otherwise H-covered Si(001)-2×1, with its top layer of Ge, band of the rock of BH2 bonded to two Ge (mixed with the twist of BH2 bonded to two Ge; one mode per cell) at the reacting site after the step B2H6(g) → BH3* + BH3(g) (at the two atoms of one dimer (bare Ge and bare Ge)), in-plane cell area of 2.4 nm² / DFT (PBEsol) (remark: not checked against measurements; the product may have lower forms) / infrared intensity (per cell, field normal to the surface) 0.0 km/mol
OH-terminated amorphous SiO2 (4.1 OH nm⁻²), band of the rock of CH3 bonded to Si (mixed with the antisymmetric Si-C stretch of CH3 bonded to Si; the 2nd highest in wavenumber of 3 such; 2 modes per cell) at the reacting site after the step O-H* + SiMe3Cl → O-SiMe3* + HCl, in-plane cell area of 1.5 nm² / r²SCAN+rVV10 (remark: not checked against measurements; one small patch, and a learned potential made the glass; the product may have lower forms) / infrared intensity (per cell, field normal to the surface) 13 km/mol